Computed values

With DFT-HSE06, we obtain for an atomically thin sheet of ordered Sn$_{0.5}$Ge$_{0.5}$Sb$_{2}$Te$_{4}$ (biaxial in-plane strain ε = +1%) a calculated bandgap energy of 0.7 eV.

Calculations on Al$_{6}$P$_{2}$As$_{3}$Sb [Cm] (constrained to the Ga$_{6}$P$_{2}$As$_{3}$Sb lattice) with DFT-HSE06 yield a calculated bandgap energy of 1.5 eV.